DFT results

- TaIr2In (space group I4/mmm): PET-OMAD-S (machine-learned potential) bulk modulus 250 GPa
- rubidium hexachlorozirconate (space group P-3m1): evGW0@r2SCAN calculated band gap 6.73 eV